Compound  Space group  System  Functional  Remark  Result
c-Si  -  Ca in an interstitial position, most stable configuration of each charge state  HSE06 hybrid DFT  -  thermodynamic transition level ε(+2/+1) relative to the valence band maximum at a hydrostatic volumetric strain of -1.5% 0.870 eV; thermodynamic transition level ε(+2/+1) relative to the valence band maximum at a hydrostatic volumetric strain of +1.5% 0.922 eV; charge transition level ε(+2/+1) relative to the VBM at -2% biaxial strain in the (001) plane, most favorable defect orientation 0.684 eV; charge transition level ε(+2/+1) relative to the VBM at +2% biaxial strain in the (001) plane, most favorable defect orientation 0.638 eV; ε(+2/+1) − E_VBM for the lowest-energy orientation under [110] uniaxial stress at -1% strain 0.798 eV; ε(+2/+1) − E_VBM for the lowest-energy orientation under [110] uniaxial stress at +1% strain 0.829 eV
monoclinic ZrO₂  P2₁/c  complex of C on the O site and C on the O site, most stable configuration of each charge state  HSE06 hybrid DFT  the supercell may bias an open shell's anisotropy; its two charges lie on unlike sites or axes; not checked against measurements  thermodynamic transition level ε(+1/0) relative to the valence band maximum at a hydrostatic volumetric strain of -1.5% 3.800 eV; (+1/0) charge transition level above the VBM at -2% biaxial strain in the (001) plane 3.633 eV; (+1/0) charge transition level above the VBM at +2% biaxial strain in the (001) plane 3.692 eV; CTL (+1/0) referenced to the valence band edge at -1% strain, uniaxial loading along [100] 3.633 eV; CTL (+1/0) referenced to the valence band edge at +1% strain, uniaxial loading along [100] 3.735 eV
wurtzite AlN  P63mc  C on N's site next to a vacancy of Al, in its lowest form at each charge  HSE06 hybrid DFT  the pair may not be bound; its two charges lie on unlike sites or axes; not checked against measurements  thermodynamic transition level ε(-2/-3) relative to the valence band maximum at a hydrostatic volumetric strain of -1.5% 3.242 eV; thermodynamic transition level ε(-2/-3) relative to the valence band maximum at a hydrostatic volumetric strain of +1.5% 3.118 eV; (-2/-3) charge transition level above the VBM at -2% biaxial strain in the (001) plane 3.233 eV; (-2/-3) charge transition level above the VBM at +2% biaxial strain in the (001) plane 3.051 eV; ε(-2/-3) − E_VBM for the lowest-energy orientation under [100] uniaxial stress at -1% strain 3.182 eV; ε(-2/-3) − E_VBM for the lowest-energy orientation under [100] uniaxial stress at +1% strain 3.125 eV
hexagonal La₂O₃  P-3m1  Y on the La site, most stable configuration of each charge state  HSE06 hybrid DFT  the supercell may bias an open shell's anisotropy; not checked against measurements  thermodynamic transition level ε(+1/0) relative to the valence band maximum at a hydrostatic volumetric strain of -1.5% 0.400 eV; thermodynamic transition level ε(+1/0) relative to the valence band maximum at a hydrostatic volumetric strain of +1.5% 0.498 eV; (+1/0) charge transition level above the VBM at +2% biaxial strain in the (001) plane 0.493 eV; ε(+1/0) − E_VBM for the lowest-energy orientation under [100] uniaxial stress at -1% strain 0.401 eV; ε(+1/0) − E_VBM for the lowest-energy orientation under [100] uniaxial stress at +1% strain 0.442 eV
HfSiO4  I41/amd  Cu on Hf's site, in its lowest form at each charge  HSE06 hybrid DFT  the supercell may bias an open shell's anisotropy; not checked against measurements  thermodynamic transition level ε(-1/-2) relative to the valence band maximum at a hydrostatic volumetric strain of -1.5% 1.609 eV; thermodynamic transition level ε(-1/-2) relative to the valence band maximum at a hydrostatic volumetric strain of +1.5% 1.494 eV; (-1/-2) charge transition level above the VBM at -2% biaxial strain in the (001) plane 1.642 eV; (-1/-2) charge transition level above the VBM at +2% biaxial strain in the (001) plane 1.469 eV; ε(-1/-2) − E_VBM for the lowest-energy orientation under [100] uniaxial stress at -1% strain 1.568 eV; ε(-1/-2) − E_VBM for the lowest-energy orientation under [100] uniaxial stress at +1% strain 1.533 eV
sinoite (Si₂N₂O)  -  C on the N site, most stable configuration of each charge state  HSE06 hybrid DFT  the supercell may bias an open shell's anisotropy; not checked against measurements  thermodynamic transition level ε(0/-1) relative to the valence band maximum at a hydrostatic volumetric strain of -1.5% 2.693 eV; thermodynamic transition level ε(0/-1) relative to the valence band maximum at a hydrostatic volumetric strain of +1.5% 2.640 eV; (0/-1) charge transition level above the VBM at -2% biaxial strain in the (001) plane 2.783 eV; (0/-1) charge transition level above the VBM at +2% biaxial strain in the (001) plane 2.610 eV; CTL (0/-1) referenced to the valence band edge at -1% strain, uniaxial loading along [100] 2.688 eV; CTL (0/-1) referenced to the valence band edge at +1% strain, uniaxial loading along [100] 2.637 eV
alpha-Al2O3  R-3c  Mg on Al's site, in its lowest form at each charge  HSE06 hybrid DFT  the supercell may bias an open shell's anisotropy; not checked against measurements  thermodynamic transition level ε(0/-1) relative to the valence band maximum at a hydrostatic volumetric strain of -1.5% 0.671 eV; thermodynamic transition level ε(0/-1) relative to the valence band maximum at a hydrostatic volumetric strain of +1.5% 0.707 eV; (0/-1) charge transition level above the VBM at -2% biaxial strain in the (001) plane 0.585 eV; (0/-1) charge transition level above the VBM at +2% biaxial strain in the (001) plane 0.605 eV; ε(0/-1) − E_VBM for the lowest-energy orientation under [100] uniaxial stress at -1% strain 0.671 eV; ε(0/-1) − E_VBM for the lowest-energy orientation under [100] uniaxial stress at +1% strain 0.680 eV
wurtzite GaN  -  F on the N site, most stable configuration of each charge state  HSE06 hybrid DFT  not checked against measurements  thermodynamic transition level ε(+2/0) relative to the valence band maximum at a hydrostatic volumetric strain of -1.5% 2.694 eV; thermodynamic transition level ε(+2/0) relative to the valence band maximum at a hydrostatic volumetric strain of +1.5% 2.711 eV; (+2/0) charge transition level above the VBM at -2% biaxial strain in the (001) plane 2.520 eV; (+2/0) charge transition level above the VBM at +2% biaxial strain in the (001) plane 2.687 eV; ε(+2/0) − E_VBM for the lowest-energy orientation under [100] uniaxial stress at -1% strain 2.598 eV; ε(+2/0) − E_VBM for the lowest-energy orientation under [100] uniaxial stress at +1% strain 2.665 eV
α-quartz SiO₂  -  vacant O site, most stable configuration of each charge state  HSE06 hybrid DFT  not checked against measurements  thermodynamic transition level ε(+2/0) relative to the valence band maximum at a hydrostatic volumetric strain of -1.5% 2.490 eV; thermodynamic transition level ε(+2/0) relative to the valence band maximum at a hydrostatic volumetric strain of +1.5% 2.514 eV; (+2/0) charge transition level above the VBM at -2% biaxial strain in the (001) plane 2.493 eV; (+2/0) charge transition level above the VBM at +2% biaxial strain in the (001) plane 2.519 eV; ε(+2/0) − E_VBM for the lowest-energy orientation under [100] uniaxial stress at -1% strain 2.494 eV; ε(+2/0) − E_VBM for the lowest-energy orientation under [100] uniaxial stress at +1% strain 2.497 eV
MgO  Fm-3m  N on O's site next to interstitial H, in its lowest form at each charge  HSE06 hybrid DFT  the pair may not be bound; not checked against measurements  thermodynamic transition level ε(0/-2) relative to the valence band maximum at a hydrostatic volumetric strain of -1.5% 6.375 eV; thermodynamic transition level ε(0/-2) relative to the valence band maximum at a hydrostatic volumetric strain of +1.5% 6.183 eV; charge transition level ε(0/-2) relative to the VBM at -2% biaxial strain in the (001) plane, most favorable defect orientation 6.350 eV; charge transition level ε(0/-2) relative to the VBM at +2% biaxial strain in the (001) plane, most favorable defect orientation 6.023 eV; ε(0/-2) − E_VBM for the lowest-energy orientation under [110] uniaxial stress at -1% strain 6.289 eV; ε(0/-2) − E_VBM for the lowest-energy orientation under [110] uniaxial stress at +1% strain 6.189 eV
monoclinic HfO2  P21/c  C on O's site next to a vacancy of O, in its lowest form at each charge  HSE06 hybrid DFT  the supercell may bias an open shell's anisotropy; not checked against measurements  thermodynamic transition level ε(0/-1) relative to the valence band maximum at a hydrostatic volumetric strain of -1.5% 4.557 eV; thermodynamic transition level ε(0/-1) relative to the valence band maximum at a hydrostatic volumetric strain of +1.5% 4.543 eV; (0/-1) charge transition level above the VBM at -2% biaxial strain in the (001) plane 4.641 eV; (0/-1) charge transition level above the VBM at +2% biaxial strain in the (001) plane 4.500 eV; CTL (0/-1) referenced to the valence band edge at -1% strain, uniaxial loading along [100] 4.581 eV; CTL (0/-1) referenced to the valence band edge at +1% strain, uniaxial loading along [100] 4.506 eV
ZnGaInO₄  P2/m  complex of Al on the Ga site and F in an interstitial position, no cation disorder, lowest-energy defect geometry at each charge  HSE06 hybrid DFT  the supercell may bias an open shell's anisotropy; not checked against measurements  thermodynamic transition level ε(0/-1) relative to the valence band maximum at a hydrostatic volumetric strain of -1.5% 0.955 eV; thermodynamic transition level ε(0/-1) relative to the valence band maximum at a hydrostatic volumetric strain of +1.5% 1.066 eV; (0/-1) charge transition level above the VBM at -2% biaxial strain in the (001) plane 0.977 eV; (0/-1) charge transition level above the VBM at +2% biaxial strain in the (001) plane 0.948 eV; CTL (0/-1) referenced to the valence band edge at -1% strain, uniaxial loading along [100] 0.992 eV; CTL (0/-1) referenced to the valence band edge at +1% strain, uniaxial loading along [100] 1.031 eV
beta-Si₃N₄  -  Re on the Si site, most stable configuration of each charge state  HSE06 hybrid DFT  the supercell may bias an open shell's anisotropy; not checked against measurements  thermodynamic transition level ε(+1/0) relative to the valence band maximum at a hydrostatic volumetric strain of -1.5% 2.183 eV; thermodynamic transition level ε(+1/0) relative to the valence band maximum at a hydrostatic volumetric strain of +1.5% 2.150 eV; (+1/0) charge transition level above the VBM at -2% biaxial strain in the (001) plane 2.165 eV; (+1/0) charge transition level above the VBM at +2% biaxial strain in the (001) plane 2.201 eV; ε(+1/0) − E_VBM for the lowest-energy orientation under [100] uniaxial stress at -1% strain 2.163 eV; ε(+1/0) − E_VBM for the lowest-energy orientation under [100] uniaxial stress at +1% strain 2.168 eV
3C-SiC  F-43m  Mo on Si's site, in its lowest form at each charge  HSE06 hybrid DFT  not checked against measurements  thermodynamic transition level ε(+1/0) relative to the valence band maximum at a hydrostatic volumetric strain of -1.5% 1.307 eV; thermodynamic transition level ε(+1/0) relative to the valence band maximum at a hydrostatic volumetric strain of +1.5% 1.237 eV; charge transition level ε(+1/0) relative to the VBM at -2% biaxial strain in the (001) plane, most favorable defect orientation 1.324 eV; charge transition level ε(+1/0) relative to the VBM at +2% biaxial strain in the (001) plane, most favorable defect orientation 1.115 eV; ε(+1/0) − E_VBM for the lowest-energy orientation under [110] uniaxial stress at -1% strain 1.239 eV; ε(+1/0) − E_VBM for the lowest-energy orientation under [110] uniaxial stress at +1% strain 1.227 eV
zinc-blende GaP  F-43m  Ti on Ga's site, in its lowest form at each charge  HSE06 hybrid DFT  not checked against measurements  thermodynamic transition level ε(+1/0) relative to the valence band maximum at a hydrostatic volumetric strain of -1.5% 0.573 eV; thermodynamic transition level ε(+1/0) relative to the valence band maximum at a hydrostatic volumetric strain of +1.5% 0.561 eV; charge transition level ε(+1/0) relative to the VBM at -2% biaxial strain in the (001) plane, most favorable defect orientation 0.453 eV; charge transition level ε(+1/0) relative to the VBM at +2% biaxial strain in the (001) plane, most favorable defect orientation 0.394 eV; ε(+1/0) − E_VBM for the lowest-energy orientation under [110] uniaxial stress at -1% strain 0.499 eV; ε(+1/0) − E_VBM for the lowest-energy orientation under [110] uniaxial stress at +1% strain 0.526 eV
c-BN  -  complex of Si on the B site and H in an interstitial position, most stable configuration of each charge state  HSE06 hybrid DFT  the pair may not be bound; not checked against measurements  thermodynamic transition level ε(+2/0) relative to the valence band maximum at a hydrostatic volumetric strain of -1.5% 2.413 eV; thermodynamic transition level ε(+2/0) relative to the valence band maximum at a hydrostatic volumetric strain of +1.5% 2.486 eV; charge transition level ε(+2/0) relative to the VBM at -2% biaxial strain in the (001) plane, most favorable defect orientation 2.309 eV; charge transition level ε(+2/0) relative to the VBM at +2% biaxial strain in the (001) plane, most favorable defect orientation 2.376 eV; ε(+2/0) − E_VBM for the lowest-energy orientation under [110] uniaxial stress at -1% strain 2.395 eV; ε(+2/0) − E_VBM for the lowest-energy orientation under [110] uniaxial stress at +1% strain 2.452 eV